Simulation summary

HSE run on CaThAs2 in R-3m finished: electronic dielectric constant = 11.48, frequency of the lowest Γ-point optical mode = 106 cm⁻¹, wavenumber of the highest vibrational mode at the Brillouin zone center with TO–LO splitting = 246 cm⁻¹
r²SCAN run on TlNdS2 in Fd-3m, #227 finished: electronic dielectric constant = 6.72, frequency of the lowest Γ-point optical mode = 36 cm⁻¹, wavenumber of the highest vibrational mode at the Brillouin zone center with TO–LO splitting = 271 cm⁻¹, spectral width with ε′ < 0 between 30 and 330 cm⁻¹ = 114 cm⁻¹, lowest polar transverse optical phonon frequency ω_TO = 36 cm⁻¹
r²SCAN run on LuThO3I in P4/nmm, #129 finished: electronic dielectric constant = 4.58
HSE run on LiHgB3O6 in P21/c, #14 finished: electronic dielectric constant = 2.71, frequency of the lowest Γ-point optical mode = 24 cm⁻¹, wavenumber of the highest vibrational mode at the Brillouin zone center with TO–LO splitting = 1591 cm⁻¹
r²SCAN run on Li2HgO2 in I4/mmm finished: electronic dielectric constant = 4.53
r²SCAN run on NaPb2SbTe4 in C2/m, #12 finished: electronic dielectric constant = 20.66, frequency of the lowest Γ-point optical mode = 4 cm⁻¹, wavenumber of the highest vibrational mode at the Brillouin zone center with TO–LO splitting = 155 cm⁻¹, average Sb BEC = 7.58 e, greatest of the three principal refractive indices = 4.97
r²SCAN run on NaLi3I4 in Pmn21, #31 finished: electronic dielectric constant = 2.92
r²SCAN run on ThNBr in P4/nmm, #129 (remark: relaxed again to a c axis 8% longer than its try's) finished: electronic dielectric constant = 5.38, frequency of the lowest Γ-point optical mode = 70 cm⁻¹
r²SCAN run on SrNbO2N in I4cm, #108 finished: electronic dielectric constant = 5.46, frequency of the lowest Γ-point optical mode = 80 cm⁻¹, wavenumber of the highest vibrational mode at the Brillouin zone center with TO–LO splitting = 924 cm⁻¹
r²SCAN run on Al2SiO5 in Imm2 finished: electronic dielectric constant = 2.28, frequency of the lowest Γ-point optical mode = 112 cm⁻¹, wavenumber of the highest vibrational mode at the Brillouin zone center with TO–LO splitting = 1158 cm⁻¹
r²SCAN run on Bi2O2S in Cmce finished: electronic dielectric constant = 9.58
r²SCAN run on Ba(N3)Cl in P21/m finished: electronic dielectric constant = 3.08, frequency of the lowest Γ-point optical mode = 63 cm⁻¹, wavenumber of the highest vibrational mode at the Brillouin zone center with TO–LO splitting = 2209 cm⁻¹
HSE run on RbBeAs in C2/m, #12 finished: electronic dielectric constant = 5.22, frequency of the lowest Γ-point optical mode = 43 cm⁻¹, wavenumber of the highest vibrational mode at the Brillouin zone center with TO–LO splitting = 643 cm⁻¹
r²SCAN run on NaNbO2F2 in Pc, #7 finished: electronic dielectric constant = 3.34
r²SCAN run on UGeV2O10 in C2/c, #15 finished: electronic dielectric constant = 5.29, frequency of the lowest Γ-point optical mode = 72 cm⁻¹, wavenumber of the highest vibrational mode at the Brillouin zone center with TO–LO splitting = 1039 cm⁻¹, average polar-mode frequency ⟨ω⟩ = 205 cm⁻¹
r²SCAN run on VCO4 in Cmm2, #35 finished: electronic dielectric constant = 4.36
r²SCAN run on Rb2Ca2W3O12 in P212121, #19 finished: electronic dielectric constant = 2.70, frequency of the lowest Γ-point optical mode = 26 cm⁻¹, wavenumber of the highest vibrational mode at the Brillouin zone center with TO–LO splitting = 971 cm⁻¹
r²SCAN run on Li2CaSnS4 in I-42m, #121 finished: electronic dielectric constant = 4.82, frequency of the lowest Γ-point optical mode = 97 cm⁻¹, wavenumber of the highest vibrational mode at the Brillouin zone center with TO–LO splitting = 453 cm⁻¹
r²SCAN run on Ruddlesden–Popper Nd2Ti2O5S2 finished: electronic dielectric constant = 6.20, lowest optical phonon frequency = 63 cm⁻¹, wavenumber of the highest vibrational mode at the Brillouin zone center with TO–LO splitting = 1027 cm⁻¹, greatest of the three principal refractive indices = 2.49, maximum principal value of the titanium Born effective charge tensor = 7.12 e
r²SCAN run on ZrTiO4 in Pnc2, #30 finished: electronic dielectric constant = 5.44, frequency of the lowest Γ-point optical mode = 115 cm⁻¹, wavenumber of the highest vibrational mode at the Brillouin zone center with TO–LO splitting = 824 cm⁻¹
r²SCAN run on AuSc2GeTe5 in P2/m, #10 finished: electronic dielectric constant = 13.81
r²SCAN run on RuSi2 in Cmce, #64 finished: electronic dielectric constant = 17.90, frequency of the lowest Γ-point optical mode = 145 cm⁻¹, wavenumber of the highest vibrational mode at the Brillouin zone center with TO–LO splitting = 475 cm⁻¹
r²SCAN run on LiBaCl3 in I4/mcm, #140 finished: electronic dielectric constant = 3.10, frequency of the lowest Γ-point optical mode = -24 cm⁻¹, wavenumber of the highest vibrational mode at the Brillouin zone center with TO–LO splitting = 339 cm⁻¹
r²SCAN run on Ga6S7 in P3m1, #156 finished: electronic dielectric constant = 5.66, frequency of the lowest Γ-point optical mode = 7 cm⁻¹, wavenumber of the highest vibrational mode at the Brillouin zone center with TO–LO splitting = 450 cm⁻¹